{"formula": "diamond cubic Si", "sg": "Fd-3m", "case": "interstitial C next to interstitial O, charge 0, Cs symmetry, atom: the defect's O, with 3 Si as neighbours", "xc": "r2SCAN", "single-atom (Einstein) wavenumber (stiffest axis, with all other atoms held) [cm-1]": 702, "single-atom (Einstein) wavenumber (middle axis, with all other atoms held) [cm-1]": 444, "single-atom (Einstein) wavenumber (softest axis, with all other atoms held) [cm-1]": 270}
{"formula": "4H-CSi", "sg": "P6₃mc", "case": "vanadium at the silicon position neighboring chlorine at the carbon position, 4H polytype, charge -1, Cs symmetry, atom: the defect's Cl, with 3 Si and 1 V as neighbours", "xc": "PBEsol at r2SCAN's lattice", "single-atom (Einstein) wavenumber (stiffest axis, with all other atoms held) [cm-1]": 284}
{"formula": "monoclinic HfO2", "sg": "P21/c", "case": "N on O's site next to N on O's site, charge +4, at a 3-fold site of O, C1 symmetry, atom: the other of the defect's two N, with 1 N and 2 Hf as neighbours", "xc": "r2SCAN", "single-atom (Einstein) wavenumber (stiffest axis, with all other atoms held) [cm-1]": 1581, "single-atom (Einstein) wavenumber (middle axis, with all other atoms held) [cm-1]": 383, "single-atom (Einstein) wavenumber (softest axis, with all other atoms held) [cm-1]": 316}